DFT results

CaMnIn4Se8 in R3m by GGA-PBEsol → density of states within about 0.4 eV of the Fermi energy 0.174 states/eV per atom, spin polarization near the Fermi level 48.80 %, maximum local spin moment 4.161 Bohr magnetons
WMo4Rh5 in P4/mmm, Pd substituting for Rh (site 3 of 3), 20% Pd by optPBE-vdW → density of states within about 0.4 eV of the Fermi energy 0.744 states/eV per atom
Y<sub>2</sub>IrPt<sub>3</sub>Al<sub>4</sub> in P-4m2, #115 by GGA-PBEsol → density of states within about 0.4 eV of the Fermi energy 0.544 states/eV per atom
CuAl2-type Ta2Ni in I4/mcm, Al substituting for Ni, 1 in 8 by optB88-vdW → density of states within about 0.4 eV of the Fermi energy 0.939 states/eV per atom
Y<sub>6</sub>As<sub>5</sub>S in C2/m, #12, La<sub>Y</sub> (site 2 of 2), substitution level 1/18 by r²SCAN → density of states within about 0.4 eV of the Fermi energy 0.168 states/eV per atom
UWB4 in Cmmm, Hf substituting for U, 1 in 4 by HSE → density of states within about 0.4 eV of the Fermi energy 0.264 states/eV per atom, spin polarization near the Fermi level 0.18 %, maximum local spin moment 1.543 Bohr magnetons
Pd<sub>8</sub>GaTe<sub>2</sub> in P-1, #2, In<sub>Pd</sub> (next to 8 Pd and 3 Te), substitution level 1/24 by r²SCAN → density of states within about 0.4 eV of the Fermi energy 0.409 states/eV per atom
PtSi<sub>2</sub> in Pnnm, #58 by r²SCAN → density of states within about 0.4 eV of the Fermi energy 0.304 states/eV per atom
Ca<sub>3</sub>Cu<sub>2</sub>Ga<sub>9</sub> in Immm, #71 by rev-vdW-DF2 → density of states within about 0.4 eV of the Fermi energy 0.278 states/eV per atom
TiNbO<sub>4</sub> in Pmma, #51 by HSE → density of states within about 0.4 eV of the Fermi energy 0.133 states/eV per atom, spin polarization near the Fermi level 98.23 %, maximum local spin moment 0.340 Bohr magnetons
BaPd<sub>2</sub>Cu<sub>3</sub> in P6/mmm, #191 by r2SCAN+SOC → density of states within about 0.4 eV of the Fermi energy 0.290 states/eV per atom
Pd<sub>2</sub>Ge in I4/mmm, #139, Bi<sub>Ge</sub>, substitution level 1/8 by GGA-PBEsol → density of states within about 0.4 eV of the Fermi energy 0.358 states/eV per atom
Zr<sub>2</sub>Nb<sub>9</sub> in C2/m, #12 by optB88-vdW → density of states within about 0.4 eV of the Fermi energy 1.353 states/eV per atom
CaVB<sub>4</sub> in P6/mmm, #191 by r²SCAN → density of states within about 0.4 eV of the Fermi energy 0.329 states/eV per atom
Ba<sub>2</sub>ScPd<sub>4</sub>Sb<sub>3</sub> in C222, #21 by r2SCAN+SOC → density of states within about 0.4 eV of the Fermi energy 0.540 states/eV per atom
Hf<sub>2</sub>Zr<sub>2</sub>VN<sub>5</sub> in R-3m, #166, B<sub>N</sub> (next to 3 Hf and 3 Zr), substitution level 1/20 by r²SCAN → density of states within about 0.4 eV of the Fermi energy 0.388 states/eV per atom, spin polarization near the Fermi level 32.58 %, net spin magnetic moment per cell 8.767 Bohr magnetons, maximum local spin moment 1.921 Bohr magnetons